## InAlN2 in #115, at 2 GPa
GGA-PBEsol results
average electron effective mass: 0.16 mₑ

## Ca2CdO3 in P-3m1
mBEEF results
average electron effective mass: 0.44 mₑ

## Y2HfO5 in #63, +2.4% biaxial strain in the (001) plane
GGA-PBEsol results
average electron effective mass: 0.53 mₑ

## C4Se6 in #14, at 2 GPa
r²SCAN+D3(BJ) results
remark: doubtful
average electron effective mass: 1.23 mₑ

## Cd6Se4TeS in #21
GGA-PBEsol results
average electron effective mass: 0.05 mₑ

## CaS2 in #33
mBJ results
average electron effective mass: 0.94 mₑ

## B7As3Sb4 in #146
GGA-PBEsol results
average electron effective mass: 0.30 mₑ

## Mg4SnSiO8 in #156
r²SCAN results
average electron effective mass: 0.45 mₑ

## Ge2SnO4 in C2/m
OFR2 results
average electron effective mass: 0.46 mₑ

## HgInTeI in P3m1, +1.6% biaxial strain in the (0001) plane
SCAN results
average electron effective mass: 0.13 mₑ

## C6F4Br2 in #14
rVV10 results
average electron effective mass: 0.61 mₑ

## C24H28N2O4 in C2/c, at 1 GPa
vdW-DF-cx results
average electron effective mass: 1.59 mₑ

## C14H8N2 in P21, at 3 GPa
PBEsol+D3(BJ) results
remark: doubtful: this method may have relaxed the cell to another structure than the given one
average electron effective mass: 2.09 mₑ

## CuPN2 in #122
GGA-PBEsol results
average electron effective mass: 0.42 mₑ

## CdAl4Se7 in C2/c
r²SCAN results
average electron effective mass: 0.20 mₑ

## SrW2S6 in #12
GGA-PBEsol results
average electron effective mass: 0.47 mₑ

## C4H4O2 in #2, at 4 GPa
r²SCAN+D3(BJ) results
remark: doubtful
average electron effective mass: 2.67 mₑ

## N-Nb2O5, -3.6% biaxial strain in the (001) plane
BEEF-vdW results
average electron effective mass: 0.89 mₑ
observed: Nb2O5 (α): electron mass 4 m_e (oxygen-deficient, n-type, Seebeck effect)

## Cs2CdTiO4 in #82
r²SCAN results
average electron effective mass: 0.60 mₑ

## CdAl4Sb4Se in R3m, -2.4% uniaxial strain along [11-20]
GGA-PBEsol results
average electron effective mass: 0.10 mₑ

## CuCd2GaS4 in Pmn21
mBJ results
average electron effective mass: 0.23 mₑ

## MgAg2ZrSe4 in #82
r²SCAN results
average electron effective mass: 0.87 mₑ

## C5H4N2O3S2 in #2
rVV10 results
average electron effective mass: 2.35 mₑ

## LaSeH in P-6m2
r²SCAN results
average electron effective mass: 0.37 mₑ